InAs (Pa-3) by PBEsol → Vickers hardness predicted by an empirical model 4.019 GPa, polycrystalline longitudinal elastic wave velocity vl 3.838 km s⁻¹, transverse wave speed cT in a polycrystalline solid 2.080 km s⁻¹, Debye temperature from elastic constants 234.4 K [observed: InAs (F-43m): longitudinal speed of sound = 4.35 km/s, transverse speed of sound = 2.35 km/s, Debye temperature = 249 K (bulk value); InAs (sphalerite, F-43m): Vickers hardness = 3.3 GPa]